Relaxed structures from a DFT study of these cases:
- the reaction Sn* + PMe3(g) → Sn(PMe3)* at a top Sn atom (originally bonded to 5 O and 1 F) on fluorinated rutile SnO2(110), with 9.3 F per nm²
- the reaction Sn(PMe3)* + 4 F* → Sn vacancy + SnF4(PMe3)(g) at a top Sn atom (originally bonded to 5 O and 1 F) on fluorinated rutile SnO2(110), with 9.3 F per nm²
- the reaction Sn* + 4 F* → Sn vacancy + SnF4(g) at a top Sn atom (originally bonded to 5 O and 1 F) on fluorinated rutile SnO2(110), with 9.3 F per nm²
- the reaction Sn* + 4 F* + PMe3(g) → Sn vacancy + SnF4(PMe3)(g) at a top Sn atom (originally bonded to 5 O and 1 F) on fluorinated rutile SnO2(110), with 9.3 F per nm²
- a top Sn atom (originally bonded to 5 O and 1 F) carrying 1 PMe3 on fluorinated rutile SnO2(110), with 9.3 F per nm²

They can include metastable forms and reference structures, such as a clean host or a free molecule. Learned potentials proposed many of the starting structures, and made any amorphous part.

A slab (C3F24H9O84PSn48), relaxed in r2SCAN+rVV10 with the first 78 atoms held:
169
Lattice="11.7086 0 0 4.0184 10.9974 0 0 0 35" pbc="T T F"
F 2.622 1.834 6.001
F 5.241 3.667 6.001
F 7.865 5.499 6.001
F 10.487 7.33 6.001
F 13.108 9.16 6
F 4.019 10.996 6
F 7.162 0.92 6.77
F 9.783 2.751 6.77
F 12.404 4.586 6.769
F 3.317 6.419 6.77
F 5.939 8.251 6.77
F 8.559 10.085 6.769
Sn 11.705 0.003 7.896
Sn 2.618 1.837 7.897
Sn 5.239 3.67 7.898
Sn 7.86 5.502 7.898
Sn 10.481 7.336 7.897
Sn 13.102 9.168 7.897
O 9.626 0.187 8.003
O 4.697 1.655 8.011
O 12.247 2.02 8.004
O 7.318 3.487 8.01
O 3.159 3.853 8.006
O 9.939 5.321 8.011
O 5.781 5.686 8.006
O 12.56 7.154 8.012
O 8.402 7.519 8.005
O 3.473 8.987 8.01
O 11.023 9.352 8.005
O 6.094 10.82 8.011
Sn 5.851 0.004 8.1
Sn 8.472 1.837 8.101
Sn 11.093 3.67 8.098
Sn 13.714 5.503 8.1
Sn 4.627 7.336 8.1
Sn 7.248 9.169 8.099
O 7.161 0.921 9.353
O 9.782 2.755 9.352
O 12.402 4.587 9.352
O 3.316 6.42 9.352
O 5.937 8.254 9.352
O 8.558 10.087 9.352
O 11.704 0.006 9.982
O 2.617 1.838 9.983
O 5.239 3.671 9.983
O 7.86 5.503 9.983
O 10.481 7.336 9.983
O 13.102 9.17 9.983
Sn 1.308 0.92 11.277
Sn 3.929 2.753 11.277
Sn 6.55 4.586 11.278
Sn 9.171 6.419 11.278
Sn 11.792 8.252 11.277
Sn 14.413 10.085 11.277
O 9.217 0.772 11.363
Sn 7.162 0.921 11.416
O 5.106 1.071 11.364
O 11.839 2.604 11.364
Sn 9.783 2.753 11.415
O 7.727 2.903 11.363
O 2.751 4.437 11.364
Sn 12.404 4.586 11.414
O 10.348 4.736 11.364
O 5.373 6.27 11.362
Sn 3.317 6.42 11.415
O 12.969 6.569 11.362
O 7.994 8.103 11.363
Sn 5.938 8.252 11.415
O 3.882 8.402 11.363
O 10.614 9.936 11.362
Sn 8.559 10.085 11.415
O 6.503 10.235 11.362
O 11.706 0.004 12.594
O 2.618 1.837 12.595
O 5.239 3.671 12.595
O 7.86 5.504 12.595
O 10.482 7.336 12.595
O 13.102 9.169 12.594
O 12.424 4.571 13.448
O 5.914 8.237 13.435
O 8.569 10.097 13.44
O 7.161 0.929 13.477
O 9.788 2.721 13.457
O 3.336 6.395 13.451
Sn 11.69 0.002 14.63
Sn 2.63 1.816 14.625
Sn 5.252 3.674 14.623
O 9.928 5.335 14.625
Sn 7.885 5.515 14.641
O 12.568 7.185 14.643
Sn 10.503 7.321 14.645
O 6.042 10.844 14.639
O 9.636 0.142 14.723
O 4.692 1.696 14.677
O 12.28 1.98 14.708
O 7.311 3.528 14.704
Sn 11.103 3.665 14.75
O 3.195 3.803 14.71
O 5.824 5.652 14.717
O 8.438 7.5 14.675
O 3.427 9.014 14.719
Sn 7.232 9.163 14.704
Sn 13.082 9.163 14.66
O 11.036 9.324 14.656
Sn 5.859 0.008 14.798
Sn 8.465 1.831 14.797
Sn 2.014 5.491 14.77
Sn 4.619 7.329 14.771
O 5.933 8.267 16.025
O 8.388 10.232 15.988
O 9.807 2.74 16.056
O 12.418 4.565 16.059
O 3.333 6.389 16.058
O 7.169 0.927 16.155
O 2.668 1.77 16.696
O 5.307 3.623 16.691
O 7.968 5.524 16.707
O 10.61 7.232 16.655
O 15.715 10.996 16.702
O 13.015 9.18 16.783
F 10.358 9.708 17.337
Sn 1.307 0.913 17.94
Sn 3.969 2.733 17.911
Sn 6.622 4.612 17.887
O 7.982 8.084 17.909
Sn 14.426 10.039 17.95
O 11.915 2.563 18.048
O 2.82 4.365 18.033
O 5.419 6.2 18.002
Sn 9.283 6.481 18.013
O 13.021 6.555 18.047
O 3.915 8.396 17.965
Sn 8.454 10.074 18.019
O 9.285 0.751 18.107
O 5.131 1.048 18.117
Sn 9.857 2.755 18.11
O 7.781 2.977 18.086
Sn 12.437 4.595 18.15
O 10.372 4.726 18.08
Sn 3.346 6.394 18.143
Sn 5.948 8.204 18.106
Sn 11.799 8.213 18.12
O 6.431 10.255 18.108
Sn 7.214 0.986 18.302
F 11.496 10.137 19.227
F 2.681 1.802 19.273
F 5.308 3.618 19.25
F 7.863 5.529 19.276
O 10.462 7.422 19.299
F 13.484 8.891 19.34
F 4.02 10.986 19.289
F 8.791 9.976 19.893
F 9.853 2.665 20.04
F 3.452 6.347 20.046
F 5.996 8.196 20.016
F 12.5 4.486 20.055
P 7.167 1.466 20.93
H 8.187 3.665 21.006
H 9.46 0.849 21.295
H 4.778 1.361 21.288
H 6.423 3.726 21.304
C 7.345 3.179 21.487
H 12.376 10.454 21.482
C 8.503 0.514 21.69
C 5.656 0.911 21.749
H 9.581 10.829 21.685
H 7.524 3.142 22.565
H 8.475 0.687 22.768
H 5.718 1.232 22.792

A slab (C3F24H9O84PSn48), relaxed in r2SCAN+rVV10 with the first 78 atoms held:
169
Lattice="11.7086 0 0 4.0184 10.9974 0 0 0 35" pbc="T T F"
F 2.622 1.834 6.001
F 5.241 3.667 6.001
F 7.865 5.499 6.001
F 10.487 7.33 6.001
F 13.108 9.16 6
F 4.019 10.996 6
F 7.162 0.92 6.77
F 9.783 2.751 6.77
F 12.404 4.586 6.769
F 3.317 6.419 6.77
F 5.939 8.251 6.77
F 8.559 10.085 6.769
Sn 11.705 0.003 7.896
Sn 2.618 1.837 7.897
Sn 5.239 3.67 7.898
Sn 7.86 5.502 7.898
Sn 10.481 7.336 7.897
Sn 13.102 9.168 7.897
O 9.626 0.187 8.003
O 4.697 1.655 8.011
O 12.247 2.02 8.004
O 7.318 3.487 8.01
O 3.159 3.853 8.006
O 9.939 5.321 8.011
O 5.781 5.686 8.006
O 12.56 7.154 8.012
O 8.402 7.519 8.005
O 3.473 8.987 8.01
O 11.023 9.352 8.005
O 6.094 10.82 8.011
Sn 5.851 0.004 8.1
Sn 8.472 1.837 8.101
Sn 11.093 3.67 8.098
Sn 13.714 5.503 8.1
Sn 4.627 7.336 8.1
Sn 7.248 9.169 8.099
O 7.161 0.921 9.353
O 9.782 2.755 9.352
O 12.402 4.587 9.352
O 3.316 6.42 9.352
O 5.937 8.254 9.352
O 8.558 10.087 9.352
O 11.704 0.006 9.982
O 2.617 1.838 9.983
O 5.239 3.671 9.983
O 7.86 5.503 9.983
O 10.481 7.336 9.983
O 13.102 9.17 9.983
Sn 1.308 0.92 11.277
Sn 3.929 2.753 11.277
Sn 6.55 4.586 11.278
Sn 9.171 6.419 11.278
Sn 11.792 8.252 11.277
Sn 14.413 10.085 11.277
O 9.217 0.772 11.363
Sn 7.162 0.921 11.416
O 5.106 1.071 11.364
O 11.839 2.604 11.364
Sn 9.783 2.753 11.415
O 7.727 2.903 11.363
O 2.751 4.437 11.364
Sn 12.404 4.586 11.414
O 10.348 4.736 11.364
O 5.373 6.27 11.362
Sn 3.317 6.42 11.415
O 12.969 6.569 11.362
O 7.994 8.103 11.363
Sn 5.938 8.252 11.415
O 3.882 8.402 11.363
O 10.614 9.936 11.362
Sn 8.559 10.085 11.415
O 6.503 10.235 11.362
O 11.706 0.004 12.594
O 2.618 1.837 12.595
O 5.239 3.671 12.595
O 7.86 5.504 12.595
O 10.482 7.336 12.595
O 13.102 9.169 12.594
O 12.425 4.571 13.448
O 5.915 8.237 13.436
O 8.569 10.097 13.441
O 7.161 0.929 13.478
O 9.788 2.72 13.457
O 3.336 6.395 13.451
Sn 11.69 0.002 14.63
Sn 2.63 1.816 14.624
Sn 5.253 3.674 14.623
O 9.928 5.334 14.624
Sn 7.885 5.515 14.641
O 12.569 7.185 14.642
Sn 10.503 7.321 14.645
O 6.042 10.844 14.639
O 9.636 0.142 14.724
O 4.692 1.696 14.677
O 12.28 1.98 14.708
O 7.312 3.528 14.704
Sn 11.103 3.664 14.749
O 3.195 3.803 14.711
O 5.824 5.652 14.718
O 8.438 7.501 14.676
O 3.426 9.014 14.718
Sn 7.232 9.163 14.704
Sn 13.082 9.163 14.66
O 11.036 9.324 14.656
Sn 5.859 0.008 14.799
Sn 8.465 1.832 14.798
Sn 2.014 5.492 14.771
Sn 4.619 7.329 14.77
O 5.932 8.268 16.026
O 8.389 10.231 15.99
O 9.808 2.742 16.056
O 12.416 4.566 16.059
O 3.333 6.39 16.058
O 7.167 0.929 16.156
O 2.668 1.769 16.695
O 5.309 3.622 16.691
O 7.969 5.524 16.706
O 10.611 7.227 16.655
O 15.715 10.995 16.702
O 13.015 9.179 16.781
F 10.359 9.703 17.338
Sn 1.308 0.912 17.94
Sn 3.968 2.732 17.908
Sn 6.623 4.614 17.884
O 7.982 8.084 17.908
Sn 14.425 10.04 17.949
O 11.916 2.563 18.044
O 2.821 4.365 18.03
O 5.419 6.201 18.002
Sn 9.283 6.481 18.014
O 13.021 6.554 18.049
O 3.913 8.397 17.969
Sn 8.456 10.072 18.021
O 9.283 0.752 18.102
O 5.13 1.047 18.117
Sn 9.859 2.753 18.111
O 7.784 2.982 18.086
Sn 12.438 4.594 18.15
O 10.372 4.725 18.088
Sn 3.346 6.394 18.142
Sn 5.947 8.205 18.106
Sn 11.798 8.213 18.118
O 6.432 10.255 18.109
Sn 7.213 0.992 18.303
F 5.307 3.619 19.248
F 11.49 10.153 19.23
F 2.681 1.803 19.271
F 7.861 5.531 19.276
O 10.462 7.425 19.298
F 13.475 8.896 19.339
F 4.019 10.986 19.288
F 8.794 9.967 19.895
F 9.859 2.639 20.041
F 3.454 6.343 20.046
F 5.998 8.195 20.016
F 12.505 4.479 20.055
P 7.132 1.507 20.929
H 8.254 3.655 21.042
H 9.391 0.799 21.323
H 4.741 1.546 21.264
H 6.483 3.807 21.251
C 7.365 3.215 21.482
H 12.247 10.458 21.535
H 9.438 10.951 21.624
C 8.419 0.516 21.721
C 5.582 1.023 21.719
H 7.485 3.177 22.568
H 8.395 0.715 22.795
H 5.652 1.311 22.771

A slab (C3F24H9O84PSn48), relaxed in r2SCAN+rVV10 with the first 78 atoms held:
169
Lattice="11.7086 0 0 4.0184 10.9974 0 0 0 35" pbc="T T F"
F 2.622 1.834 6.001
F 5.241 3.667 6.001
F 7.865 5.499 6.001
F 10.487 7.33 6.001
F 13.108 9.16 6
F 4.019 10.996 6
F 7.162 0.92 6.77
F 9.783 2.751 6.77
F 12.404 4.586 6.769
F 3.317 6.419 6.77
F 5.939 8.251 6.77
F 8.559 10.085 6.769
Sn 11.705 0.003 7.896
Sn 2.618 1.837 7.897
Sn 5.239 3.67 7.898
Sn 7.86 5.502 7.898
Sn 10.481 7.336 7.897
Sn 13.102 9.168 7.897
O 9.626 0.187 8.003
O 4.697 1.655 8.011
O 12.247 2.02 8.004
O 7.318 3.487 8.01
O 3.159 3.853 8.006
O 9.939 5.321 8.011
O 5.781 5.686 8.006
O 12.56 7.154 8.012
O 8.402 7.519 8.005
O 3.473 8.987 8.01
O 11.023 9.352 8.005
O 6.094 10.82 8.011
Sn 5.851 0.004 8.1
Sn 8.472 1.837 8.101
Sn 11.093 3.67 8.098
Sn 13.714 5.503 8.1
Sn 4.627 7.336 8.1
Sn 7.248 9.169 8.099
O 7.161 0.921 9.353
O 9.782 2.755 9.352
O 12.402 4.587 9.352
O 3.316 6.42 9.352
O 5.937 8.254 9.352
O 8.558 10.087 9.352
O 11.704 0.006 9.982
O 2.617 1.838 9.983
O 5.239 3.671 9.983
O 7.86 5.503 9.983
O 10.481 7.336 9.983
O 13.102 9.17 9.983
Sn 1.308 0.92 11.277
Sn 3.929 2.753 11.277
Sn 6.55 4.586 11.278
Sn 9.171 6.419 11.278
Sn 11.792 8.252 11.277
Sn 14.413 10.085 11.277
O 9.217 0.772 11.363
Sn 7.162 0.921 11.416
O 5.106 1.071 11.364
O 11.839 2.604 11.364
Sn 9.783 2.753 11.415
O 7.727 2.903 11.363
O 2.751 4.437 11.364
Sn 12.404 4.586 11.414
O 10.348 4.736 11.364
O 5.373 6.27 11.362
Sn 3.317 6.42 11.415
O 12.969 6.569 11.362
O 7.994 8.103 11.363
Sn 5.938 8.252 11.415
O 3.882 8.402 11.363
O 10.614 9.936 11.362
Sn 8.559 10.085 11.415
O 6.503 10.235 11.362
O 11.706 0.004 12.594
O 2.618 1.837 12.595
O 5.239 3.671 12.595
O 7.86 5.504 12.595
O 10.482 7.336 12.595
O 13.102 9.169 12.594
O 7.158 0.943 13.481
O 9.784 2.755 13.454
O 12.42 4.578 13.451
O 3.322 6.406 13.457
O 5.935 8.247 13.454
O 8.581 10.087 13.461
O 9.648 0.143 14.496
Sn 2.602 1.839 14.62
Sn 5.236 3.668 14.623
O 9.929 5.401 14.625
Sn 7.874 5.481 14.629
Sn 10.469 7.364 14.625
Sn 13.102 9.177 14.625
O 6.082 10.854 14.639
Sn 4.012 10.976 14.649
O 4.666 1.688 14.701
O 7.273 3.51 14.665
O 3.18 3.817 14.705
O 5.808 5.649 14.707
O 12.532 7.198 14.707
O 8.412 7.484 14.697
O 3.439 8.996 14.667
O 11.047 9.332 14.703
Sn 5.868 0.028 14.798
Sn 8.493 1.834 14.823
O 12.239 1.973 14.759
Sn 11.079 3.699 14.752
Sn 13.713 5.511 14.776
Sn 4.63 7.331 14.776
Sn 7.251 9.17 14.754
O 9.602 3.109 16.027
O 12.4 4.59 16.055
O 3.314 6.424 16.075
O 5.943 8.252 16.07
O 8.564 10.077 16.069
O 7.187 0.907 16.16
O 2.643 1.795 16.679
O 5.26 3.631 16.7
O 7.865 5.49 16.696
O 10.466 7.349 16.698
O 13.081 9.23 16.711
O 4.239 10.696 16.705
F 9.933 0.946 16.76
Sn 1.327 0.871 17.899
Sn 3.917 2.743 17.92
Sn 6.554 4.581 17.922
Sn 9.186 6.385 17.948
Sn 11.808 8.224 17.93
O 11.861 2.523 17.954
O 2.778 4.388 18.023
O 5.381 6.221 18.047
O 12.934 6.558 18.033
Sn 14.356 10.179 17.978
O 5.035 1.065 18.116
Sn 9.782 2.658 18.082
O 7.702 2.9 18.145
Sn 12.393 4.544 18.135
O 10.336 4.749 18.065
O 8.002 8.021 18.06
Sn 5.893 8.251 18.147
O 3.811 8.441 18.12
O 10.63 9.871 18.14
Sn 8.558 10.013 18.127
O 6.522 10.24 18.14
Sn 3.296 6.425 18.161
Sn 7.116 0.897 18.329
O 9.078 0.6 18.851
F 0.024 0.049 19.284
F 2.594 1.837 19.265
F 5.258 3.64 19.282
F 7.848 5.471 19.287
F 10.488 7.317 19.288
F 13.109 8.993 19.304
F 9.953 2.908 19.982
F 12.489 4.496 20.038
F 3.32 6.327 20.066
F 5.954 8.203 20.056
F 8.635 9.988 20.058
P 6.739 1.016 20.943
H 4.326 0.86 21.087
H 10.507 9.645 21.271
H 12.216 10.157 21.337
H 4.914 2.527 21.361
H 7.686 3.199 21.36
C 5.095 1.469 21.551
H 8.881 1.925 21.564
C 11.197 10.404 21.634
C 7.844 2.193 21.747
H 5.087 1.3 22.63
H 11.141 10.463 22.723
H 7.622 2.176 22.817
